Crystal & Symmetry & Case & Theory & Remark & Result \\
\hline
bare Mo(110) & - & C atom (in C2H4; bonded to 2 H and C, and to 2 Mo of the surface) of the adsorbed product of the step Et* → CH2=CH2* + H* (earlier: Et is adsorbed alone), coverage 0.89 per nm² & r2SCAN ΔSCF on r2SCAN+rVV10 geometries & not checked against measurements; the product may have lower forms & C 1s XPS chemical shift vs. C bonded to 3 H and C in C$_2$H$_6$ vapor with the adsorbate-free substrate's work function added -2.12 eV; initial-state part of the C 1s XPS chemical shift relative to carbon with 3 H and one C as bonded neighbors in C$_2$H$_6$ vapor (work function of the surface before adsorption added) 1.74 eV; core-hole screening contribution to the C 1s XPS shift from C coordinated to 3 H and C in C$_2$H$_6$ vapor with the pre-adsorption surface work function added -3.86 eV \\
Ga$_3$Pt$_2$ & P-3m1, no. 164 & r2SCAN structure & HSE06 + Boltzmann transport with a constant mean free path & the same calculation in r2SCAN missed its lab check & initial slope dρ_H/dB of the ordinary Hall resistivity for B ∥ a at 295 K (negative if electron-like) 3.56 ×10⁻¹⁰ m³/C; ordinary Hall coefficient R$_0$ in the low-field limit (T = 295 K, H ∥ c, negative for electrons) 4.16 ×10⁻¹⁰ m³/C; direction-averaged initial slope dρ_H/dB of the ordinary Hall resistivity at 295 K (negative if electron-like) 3.76 ×10⁻¹⁰ m³/C \\
aqueous [Cr(OH)$_4$(H$_2$O)$_2$]⁻ ion & - & octahedral, quartet & B3LYP-D4/C-PCM with 12 explicit outer waters & - & average chromium–hydroxide bond distance 1.972 angstrom; average Cr–OH₂ bond length 2.099 angstrom; average number of H-bonds donated to outer-shell waters 6.7; mean number of H-bonds accepted by the solute from the outer waters 8.3 \\
RhCp(CO)2 adsorbed on Al/Rh-terminated RhAl(110) & - & - & r2SCAN+rVV10//rev-vdW-DF2 & the same calculation in rev-vdW-DF2 missed its lab check & adsorption energy (negative values indicate binding) -2.98 eV; formation energy w.r.t. Rh(s) + CH$_4$(g) + H$_2$O(g) + H$_2$(g) 8.46 eV \\
gaseous ZrCl3(acac) & - & name: (acetylacetonato)trichlorozirconium & binary-encounter-Bethe (BEB) theory on Hartree-Fock orbitals with an ωB97M-V threshold & not checked against measurements; Hartree-Fock's electronic state may differ from DFT's & total electron-impact ionization cross section Q$_{ion}$(10 eV) 0.0357 Å²; total electron-impact ionization cross section Q$_{ion}$(12 eV) 0.372 Å²; total electron-impact ionization cross section Q$_{ion}$(15 eV) 2.68 Å²; total electron-impact ionization cross section Q$_{ion}$(20 eV) 8.08 Å²; total electron-impact ionization cross section Q$_{ion}$(30 eV) 16.2 Å²; total electron-impact ionization cross section Q$_{ion}$(50 eV) 23.5 Å² \\
amorphous indium gallium zinc oxide with an atomic ratio of In:Ga:Zn = 10:1:1 & - & O atom (bonded to 3 In and 1 Zn; 2.81 Å from the defect) at interstitial H (charge -1; as H on metal; nearest metals In at 1.8 Å, In at 2.1 Å, In at 2.9 Å, In at 2.9 Å and In at 3.2 Å) & DFT-r2SCAN & such values missed their lab check; a learned potential made the glass; usually not the lowest form at this charge & ¹⁷O quadrupole coupling constant (C_Q) 3.25 MHz; asymmetry parameter η of the electric field gradient tensor 0.58 \\
amorphous In-Ga-Zn oxide (In:Ga:Zn = 1:3:2) & - & Ga atom (neighbours O at 1.78, 1.84, 1.84 and 1.95 Å; nearest metal Zn at 2.95 Å; 4.88 Å from the defect) at an O vacancy (charge +1; the missing O was bonded to 1 In and 2 Ga; nearest metals Ga at 1.8 Å, Ga at 1.9 Å, In at 2.7 Å, Zn at 3.4 Å and In at 3.5 Å) & LAK on r2SCAN geometries & a learned potential made the glass; this form is never the stable one in HSE06 & l = 0 component of the spin population in the atom's PAW augmentation sphere 0.001 electrons; spin-up minus spin-down p occupancy of the atom's PAW sphere 0.003 electrons; local d spin magnetization in the PAW sphere 0.002 electrons \\
P4mm KNbO$_3$(001) slab between two NbO$_2$-terminated SrNbO$_3$(001) electrodes held at the same potential & - & 17 cation planes thick, ending in KO, cubic perovskite SrNbO3 strained to fit the film, abrupt single-domain model, polarity named as it started & LDA on r2SCAN+rVV10 geometries & the same calculation in HSE06 missed its lab check; the film lost most of its polarization as it relaxed; sensitive to the k-mesh; carriers spilled into the film in r2SCAN+rVV10, so barriers and fields reflect a pinned band edge, not the interface; rough, as the potential in the film isn't linear & electron Schottky barrier height with polarization pointing away from the interface -0.49 eV; Φ$_n$ (P pointing toward the interface) -0.49 eV; hole barrier Φ$_h$ at the interface with negative bound polarization charge 1.98 eV; E$_F$ − E$_V$ at the interface that the polarisation points towards 1.97 eV \\
the 180° domain wall on (100) in polar orthorhombic (Pca21) HfO2 & - & with the tetragonal pattern kept and the polar layers in register & r2SCAN+rVV10 & not checked against measurements & domain wall energy density 276 mJ/m²; wall-migration energy barrier for a single step of the entire wall, with O moving across the cation plane 961.0 mJ/m²; polarisation change across the domain wall, with oxygen crossing the cation plane 136.1 μC cm⁻²; interfacial expansion normal to the DW 2 pm \\
wurtzite AlN with Sc on 16.7% of the cation sites & - & (0001) film at -3% biaxial strain, one quasi-random Al40Sc8N48 cell & DFT-PBEsol & the same calculation in r2SCAN+rVV10 missed its lab check & k_t² 4.7 % \\
wurtzite AlN with Mg on 25% of the cation sites and Hf on 25% of the cation sites & - & stress-free, one quasi-random Al24Mg12Hf12N48 cell, single domain & DFT-HSE06 & the same calculation in r2SCAN+rVV10 missed its lab check; uncertain, as one strain is very soft & d33 piezoelectric coefficient 50.3 pm/V; d31 piezoelectric coefficient -17.3 pm/V; d15 piezoelectric coefficient -2.3 pm/V \\
(411) twinning boundary in β-phase Sn & - & - & DFT-r2SCAN & not checked against measurements; r2SCAN puts another bulk phase lower & work of separation of the interface 0.79 J/m² \\